tetragonal Mn$_{3}$Ga, uniaxial strain ε = -1% along [001]; r2SCAN; magnetic moment: 0.50 μB per atom [measured: unstrained Mn3Ga (D0_22, I4/mmm): saturation moment per atom = 0.1 μB]
As1 Ti1 [P$\bar{6}$m2], -2% biaxial strain parallel to (0001); WC; magnetic moment: 0.36 μB per atom
I6 Mg2 Mn1 [C2/m], constrained to the Mg$_{2}$CaI$_{6}$ lattice; rVV10; magnetic moment: 0.56 μB per atom
orthorhombic GdScO$_{3}$, uniaxial strain ε = -3% along [001]; PBEsol+SOC; magnetic moment: 1.39 μB per atom
Ir1 Ni4 Pt1 Ru2 Si4 [I4mm]; PBEsol+SOC; magnetic moment: 0.04 μB per atom
Mn1 Ni4 [Immm]; HSE06 (remark: doubtful: it relaxed to a cell whose proportions differ from the given one's by over 8%); magnetic moment: 1.41 μB per atom [measured: Ni0.8Mn0.2 (alloy): saturation moment per atom = 0.43 μB (96 K, at elevated temperature, not extrapolated to 0 K, magnetization)]
TaMnS4 [P2/m]; LDA; magnetic moment: 0.45 μB per atom
Co2LiSn [Fm-3m], on the lattice of Co2FeSn; HSE12s; magnetic moment: 0.95 μB per atom
N4 Ru2 Ti1 Zr1 [Pmmm]; MVS; magnetic moment: 0.16 μB per atom
RbVSe2 [I-4m2]; PBEsol; magnetic moment: 0.50 μB per atom
Al6 Mn1 Re1 Rh4 [I4/mmm]; PBEsol; magnetic moment: 0.24 μB per atom
Ni1 Pr1 Si1 [P4/nmm]; HSE06; magnetic moment: 0.85 μB per atom
monoclinic wolframite-type CuWO$_{4}$ [P2/c]; mTASK (remark: not the ground state); magnetic moment: 0.17 μB per atom
Cd1 Ni2 Pt3 [P4/mmm]; LDA; magnetic moment: 0.25 μB per atom
As2 Cr3 O2 Sr2 [I$\bar{4}$m2], at p = 12 GPa; LDA+U; magnetic moment: 0.34 μB per atom
LaMnSbO6 [P312], -1% biaxial strain in the (10-10) plane; mTASK; magnetic moment: 0.33 μB per atom